DFT results

compound	symmetry	case	method	result	experimental value
BiHg₄Ra₈Sn₃	Pm3̄m	-	GGA-PBEsol	total magnetic moment per atom 0.00 μB per atom	-
Ga₂GeO₅	Pnnm	-	HSE	calculated bandgap energy 4.48 eV	-
GaP	F4̄3m	temperature: 300	Boltzmann equation in PET-MAD, on a structure that the potential relaxed and DFT didn't	average lattice thermal conductivity at 300 K from the Boltzmann transport equation with a machine-learned potential 88.66 W m⁻¹ K⁻¹; κph at 300 K along the most thermally conductive direction, from the BTE using a machine learning potential (MLP) 88.66 W m⁻¹ K⁻¹; LTC in the most thermally resistive direction at 300 K from the phonon Boltzmann equation with MLIP force constants 88.66 W m⁻¹ K⁻¹; lattice thermal conductivity anisotropy ratio κ_max/κ_min at 300 K (BTE, machine-learned potential) 1.00; isotropic average of κl at 300 K in the absence of isotopic disorder (MLFF-based Boltzmann transport calculation) 96.51 W m⁻¹ K⁻¹; MLIP-BTE average phonon linewidth normalized by frequency at 300 K 0.58 %	thermal conductivity 75.2 W/(m K) (300 K)
F₃O₃Ta₂	R3̄m	-	r²SCAN	vF (rms) 4.91 10⁵ m/s; plasma frequency ωp along a 3.76 eV; b-axis plasma frequency 3.76 eV; c-axis plasma frequency 2.93 eV	-